Formula & Case & Method & Remark & Result \\
\hline
amorphous Si3N4 with 4.3 NH2 and 4.3 NH per nm² & etch step (*N)3Si(NH2) + HF(g) → (*N)3SiF + NH3(g) (HF replacing NH2), at the Si that starts bonded to N at 1.73, N at 1.73, N at 1.79 and N at 1.79 Å, whose 1.73 Å bond breaks, 1.16 nm² cell & r²SCAN+rVV10 & one patch of a glass that a learned potential made; one site of one small amorphous model; the surface is metastable, as it has a lower form & zero-point energy correction to the barrier relative to the adsorbed reactant 0.05 eV; zero-point energy correction to the TS energy with respect to the isolated reactants 0.11 eV; ZPE correction to E_ads (before reaction) 0.07 eV \\
otherwise H-covered Si(001)-2×1, with one Ga atom in the nearest like top site that isn't bonded to the site & reaction Si2H6(g) → SiH3* + SiH3* (dissociative adsorption) at the two atoms of one dimer (bare Si and bare Si), no H on Ga, 2.36 nm² cell & r²SCAN+rVV10 & - & ZPE correction to the activation barrier, relative to the adsorbed state -0.05 eV; ZPE correction to the transition state energy, referenced to the separated reactants -0.04 eV; ΔZPE_ads before reaction 0.01 eV; zero-point energy correction to the reaction energy from the separated reactants to the product 0.04 eV \\
hydroxylated MgO(111) at a bridging OH density of 13.1 nm⁻² & reaction OH* + aniline → NHPh* + H2O (surface group's replacement), 0.91 nm² cell & r²SCAN+rVV10 & - & ZPE correction to the activation barrier, relative to the adsorbed state -0.08 eV; ZPE correction to the transition state energy, referenced to the separated reactants -0.08 eV; ΔZPE_ads before reaction 0.01 eV \\
α-cristobalite SiO2(101) with 4.9 single silanols per nm² & reaction O-Sn(NMe2)3* + O3 → O-Sn(NMe2)2(NMeCH2-OOOH)* (oxidant's insertion; following O-H* + Sn(NMe2)4 → O-Sn(NMe2)3* + HNMe2; the grafted Sn is bonded to one O of the surface), 1.63 nm² cell & r²SCAN+rVV10 & an electron probably moves on adsorption; the surface has already gained unpaired spins & ZPE correction to the activation barrier, relative to the adsorbed state -0.14 eV; ΔZPE_ads before reaction 0.05 eV \\
chlorine-covered silicon (001)-2×1 surface with its in-plane lattice parameter changed by −1.5% & reaction SiH4(g) + Cl* → H* + SiH3Cl(g) (exchange with a surface group; the two bonds swap partners) at a surface Si atom, 2.29 nm² cell & r²SCAN+rVV10 & - & ZPE correction to the activation barrier, relative to the adsorbed state 0.01 eV; ZPE correction to the transition state energy, referenced to the separated reactants 0.04 eV; ΔZPE_ads before reaction 0.03 eV; ZPE correction to the reaction energy, separated reactants → separated products 0.03 eV \\
unpassivated clean In0.5Ga0.5As(110) surface & reaction PH3(g) → PH2* + H* (dissociative adsorption; PH2 goes to the Ga atom and H to the As atom) at two bonded surface atoms (bare Ga and bare As), 1.46 nm² cell & r²SCAN+rVV10 & one random arrangement of the alloy & ZPE correction to the activation barrier, relative to the adsorbed state -0.12 eV; ZPE correction to the transition state energy, referenced to the separated reactants -0.04 eV; ΔZPE_ads before reaction 0.07 eV; zero-point energy correction to the reaction energy from the separated reactants to the product 0.02 eV \\
wurtzite-phase ZnO(0001) ALD starting surface with 5.6 bridging hydroxyls (OH) per nm² & reaction O-H* + SiH3(NiPr2) → O-SiH3* + HNiPr2 (first ligand exchange), 1.08 nm² cell & r²SCAN+rVV10 & other bonds change too; the polar slab has an unscreened field & ZPE correction to the activation barrier, relative to the adsorbed state -0.05 eV; ΔZPE_ads before reaction 0.03 eV \\
amorphous HfO2 with an unpassivated surface & ligand transfer O* + Hacnac → O-H* + acnac* (acnac = 4-iminopent-2-en-2-olate), which hands acnac to a top Hf atom (originally bonded to 5 O), 1.19 nm² cell & r²SCAN+rVV10 & one patch of a glass that a learned potential made & ZPE correction to the activation energy from the adsorbed state -0.13 eV; ZPE correction to the transition-state energy (vs. separated reactants) -0.09 eV; zero-point energy correction to the pre-reaction adsorption energy 0.04 eV; zero-point energy correction to the reaction energy, from separated reactants to product -0.03 eV \\